First-principles data

| crystal | symmetry | functional | result |
|---|---|---|---|
| Y6TeS12 | R-3 | r2SCAN meta-GGA | average imaginary part of the interband relative permittivity (800–2500 nm) 5.4 |
| BaAgGe2 | Cmcm | r2SCAN meta-GGA | Ba 5d partial density of states at the Fermi level per eV per Ba atom 0.37; Ag 4d partial density of states at the Fermi level per eV per Ag atom 0.086; Ge 4s partial density of states at the Fermi level per eV per Ge atom 0.034; Ge 4p partial density of states at the Fermi level per eV per Ge atom 0.43 |
| Ba2TiS4 | P21/c | r²SCAN+rVV10 | shear modulus 15.8 GPa; tensile modulus 41.8 GPa; Poisson's ratio ν 0.32; mass density 3.89 g/cm^3; bulk modulus of elasticity 38.3 GPa; universal anisotropy 1.7 |
| Cs3LuSb2O6 | P-3m1 | r²SCAN shifted to the HSE06 gap | long-wavelength limit of the optical refractive index n_∞ 1.90; electronic dielectric constant 3.60; RI at 589 nm 1.95; birefringence Δn at long wavelengths 0.077; 589 nm birefringence 0.091; ν_d 22 |
| FePt | C2/m | r2SCAN meta-GGA | elastic tensor component C11 343 GPa; elastic tensor component C12 114 GPa; elastic tensor component C13 154 GPa; elastic tensor component C22 364 GPa; elastic tensor component C23 149 GPa; elastic tensor component C33 320 GPa |
| Ra2SrPuO6 | P21/c | r²SCAN shifted to the HSE06 gap | direct absorption onset at α = 1 μm⁻¹ 3.01 eV; calculated blueshift of the absorption onset from the bandgap 0.17 eV; direct absorption onset at α = 10 μm⁻¹ 4.31 eV; 589 nm absorption coefficient due to k-conserving transitions 0.00 per μm; ideal solar conversion efficiency of a 0.5 micron thick PV cell without phonon-assisted absorption 1.9 % |
| Fr2NaCeF6 | Fm-3m | r²SCAN+U | magnetic moment per atom 0.1 μB/atom |
| AgPdCl6 | C2/c | HSE06 hybrid DFT | calculated E_gap 1.3 eV |